GGA-PBEsol gives TiVInC (P63mc) a ΔH_f of -0.6 eV/atom.
HSE gives Li4Pt2Ba (I4/mmm, no. 139) a calculated energy gap of 0.0 eV.
PET-OMat-S (machine-learned potential) gives Zn2La3Ba (P4mm, no. 99) a K_0 of 25 GPa.
r²SCAN predicts that MgSc2ZrN4 (I-42m) (remark: without LO-TO splitting) has a top zone-centre optical mode of 695 cm^-1.